{"compound": "amorphous HfO2 with 6.7 OH per nm², then modified (added HCl: 5.0 per nm²)", "system": "recoil ejection of HfCl2 from the surface, HfCl2 launched outward along the surface normal with 7.127 eV, all its atoms at one velocity, 4 Hf-O and 1 Hf-Cl surface bonds, Hf 1.85 Å below the highest atom, 1.19 nm² cell at 0 K, single run, the outgoing fragment being the kicked atoms with any ligands still hanging on, minus any that broke away", "method": "r2SCAN molecular dynamics", "remark": "may be off, as the trajectory didn't conserve energy well; a learned potential made the glass", "vertical rise of the escaping fragment at 391.3 fs [Å]": 3.51, "vertical rise of the escaping fragment at 488.8 fs [Å]": 4.01, "vertical rise of the escaping fragment at 581.8 fs [Å]": 4.50}